amorphous In-Ga-Zn oxide (In:Ga:Zn = 2:1:3), O atom (bonded to 1 In and 3 Zn; to 2 In and 2 Zn without the defect; 3.72 Å from the defect) at an O vacancy (charge 0; the missing O was bonded to 3 In and 1 Zn; nearest metals In at 2.2 Å, In at 2.3 Å, Zn at 2.4 Å, Zn at 3.2 Å and Zn at 3.2 Å)
functional: DFT-r2SCAN
remark: such values missed their lab check; a learned potential made the glass; it may ionize in a larger cell; includes a lasting rearrangement of the glass
¹⁷O C_Q: -2.00 MHz
quadrupolar asymmetry: 0.49

amorphous 1:4:1 indium-gallium-zinc oxide, O atom (bonded to 1 In, 2 Ga and 1 Zn; 3.28 Å from the defect) at interstitial H (charge +1; as a hydroxyl; nearest metals Ga at 2.4 Å, Zn at 2.5 Å, Ga at 3.1 Å, Ga at 3.2 Å and Ga at 3.3 Å)
functional: DFT-r2SCAN
remark: such values missed their lab check; a learned potential made the glass; includes a lasting rearrangement of the glass; the sign means little, as η is near 1
¹⁷O C_Q: -1.59 MHz
quadrupolar asymmetry: 0.98

amorphous 3:2:1 indium-gallium-zinc oxide, O atom (bonded to 2 In and 1 Ga; 2.78 Å from the defect) at an O vacancy holding two H (charge +2; as one H on metal and a hydroxyl; the missing O was bonded to 2 In and 2 Ga; nearest metals Ga at 1.7 Å, In at 2.3 Å, In at 2.4 Å, Ga at 2.6 Å and In at 3.5 Å)
functional: LAK on r2SCAN geometries
remark: such values missed their lab check; a learned potential made the glass
¹⁷O C_Q: 5.79 MHz

gallium zinc oxide (amorphous, 1 Ga per 5 Zn), O atom (bonded to 4 Zn; 3.84 Å from the defect) at interstitial H (charge +1; as a hydroxyl; nearest metals Zn at 2.3 Å, Zn at 2.5 Å, Zn at 2.5 Å, Zn at 2.6 Å and Zn at 2.7 Å)
functional: LAK on r2SCAN geometries
remark: such values missed their lab check; a learned potential made the glass
¹⁷O C_Q: -1.82 MHz

amorphous In-Ga oxide (In:Ga = 1:1), O atom (neighbours Ga at 1.83 Å (which has 4 O), Ga at 1.94 Å (4 O), In at 2.08 Å (5 O); 2.47 Å from the defect) at interstitial H (charge -1; as H on metal; nearest metals Ga at 1.6 Å, In at 2.0 Å, Ga at 2.7 Å, In at 2.7 Å and Ga at 3.3 Å)
functional: DFT-r2SCAN
remark: such values missed their lab check; a learned potential made the glass; usually not the lowest form at this charge
¹⁷O C_Q: 5.52 MHz
quadrupolar asymmetry: 0.13

amorphous In-Ga-Zn oxide (In:Ga:Zn = 5:1:6), O atom (bonded to 4 Zn; 2.91 Å from the defect) at an O vacancy with one H 2.5 Å away (charge -1; as H on metal; the missing O was bonded to 2 In and 2 Zn; the metals nearest to the vacant site are In at 1.6 Å, In at 1.9 Å, In at 2.5 Å, Zn at 2.5 Å and Zn at 2.8 Å)
functional: HSE06 on r2SCAN geometries
remark: such values missed their lab check; a learned potential made the glass; it may ionize in a larger cell; metals trap two of the electrons, and in HSE06 such forms are almost never as stable as charge +1; includes a lasting rearrangement of the glass
¹⁷O C_Q: -1.27 MHz

amorphous 2:1:1 indium-gallium-zinc oxide, O atom (bonded to 1 In, 1 Ga and 1 Zn; 3.95 Å from the defect) at interstitial H (charge +1; as a hydroxyl; nearest metals Ga at 2.3 Å, In at 2.6 Å, In at 2.8 Å, Ga at 3.1 Å and In at 3.2 Å)
functional: LAK on r2SCAN geometries
remark: such values missed their lab check; a learned potential made the glass; includes a lasting rearrangement of the glass
¹⁷O C_Q: 5.57 MHz

gallium zinc oxide (amorphous, 2 Ga per 1 Zn), O atom (bonded to 1 Ga and 3 Zn; 2.87 Å from the defect) at interstitial H (charge -1; as H on metal; nearest metals Ga at 1.6 Å, Zn at 1.8 Å, Ga at 2.9 Å, Ga at 3.2 Å and Zn at 3.2 Å)
functional: HSE06 on r2SCAN geometries
remark: such values missed their lab check; a learned potential made the glass; usually not the lowest form at this charge
¹⁷O C_Q: 3.49 MHz

amorphous In-Ga oxide (In:Ga = 1:5), O atom (of a hydroxyl; neighbours Ga at 1.88 Å (which has 5 O), Ga at 1.95 Å (4 O); H at 0.993 Å; 0.99 Å from the defect) at an O vacancy with two H 4.0 and 5.8 Å away (charge +2; as one H on metal and a hydroxyl; the missing O was bonded to 3 Ga; the metals nearest to the vacant site are Ga at 2.1 Å, Ga at 2.2 Å, Ga at 2.6 Å, Ga at 2.8 Å and Ga at 3.0 Å)
functional: HSE06 on r2SCAN geometries
remark: such values missed their lab check; a learned potential made the glass; includes a lasting rearrangement of the glass; the sign means little, as η is near 1
¹⁷O C_Q: 4.93 MHz
quadrupolar asymmetry: 0.91

low-density a-InGaZnO₄ (ρ = 5.53 g/cm³), O atom (bonded to 2 In and 1 Ga; 2.40 Å from the defect) at interstitial H (charge +1; as a hydroxyl; nearest metals In at 2.5 Å, In at 2.6 Å, Ga at 2.9 Å, In at 3.2 Å and In at 3.5 Å)
functional: DFT-r2SCAN
remark: such values missed their lab check; a learned potential made the glass
¹⁷O C_Q: 4.36 MHz
quadrupolar asymmetry: 0.76

amorphous 1:3:6 indium-gallium-zinc oxide, O atom (bonded to 1 Ga and 3 Zn; 3.22 Å from the defect) at an O vacancy with one H 2.3 Å away (charge -1; as H on metal; the missing O was bonded to 1 Ga and 3 Zn; the metals nearest to the vacant site are Ga at 1.5 Å, Zn at 1.7 Å, Zn at 1.7 Å, Zn at 2.6 Å and In at 3.4 Å)
functional: HSE06 on r2SCAN geometries
remark: such values missed their lab check; a learned potential made the glass; metals trap two of the electrons, and in HSE06 such forms are almost never as stable as charge +1
¹⁷O C_Q: -2.18 MHz

indium zinc oxide (amorphous, 2 In per 1 Zn), O atom (bonded to 2 In and 2 Zn; 2.67 Å from the defect) at an O vacancy holding one H (charge +1; as H on metal; the missing O was bonded to 4 In; nearest metals In at 1.9 Å, In at 2.1 Å, In at 2.4 Å, In at 2.6 Å and In at 3.3 Å)
functional: HSE06 on r2SCAN geometries
remark: such values missed their lab check; a learned potential made the glass; the sign means little, as η is near 1
¹⁷O C_Q: 3.49 MHz